Simulation summary

r²SCAN+U predicts that Mo₃Fe₂Na₄O₁₄ (R3m, no. 160) has a total magnetic moment per atom of 0.00 Bohr magnetons per atom.